Computed values

Compound & Space group & Case & Theory & Remark & Result \\
\hline
orthorhombic AsNdSe & Imm2 & gap: HSE06, wavelength: 589, thickness: 500 & an independent-particle absorption spectrum (r2SCAN+rVV10, shifted to HSE06's gap) & 4f levels left out & calculated optical absorption edge minus bandgap 0.02 eV; n at 589 nm 3.54; refractive-index anisotropy at 589 nm 1.263 \\
orthorhombic AgS$_{3}$U & Pnma & - & an independent-particle absorption spectrum (r2SCAN, shifted to HSE06's gap) & - & calculated optical absorption edge minus bandgap 0.13 eV; refractive-index anisotropy at 589 nm 0.371; n at 589 nm 3.57 \\
monoclinic CaGe$_{5}$P$_{6}$Se$_{18}$ & Pc & gap: HSE06, wavelength: 589, thickness: 500 & an independent-particle absorption spectrum (r2SCAN+rVV10, shifted to HSE06's gap) & - & calculated optical absorption edge minus bandgap 0.14 eV; n at 589 nm 3.29; refractive-index anisotropy at 589 nm 0.179 \\
trigonal Cu$_{6}$Ge$_{2}$HI$_{7}$ & P3m1 & - & an independent-particle absorption spectrum (r2SCAN, shifted to HSE06's gap) & - & calculated optical absorption edge minus bandgap 0.14 eV; refractive-index anisotropy at 589 nm 0.013; n at 589 nm 2.61 \\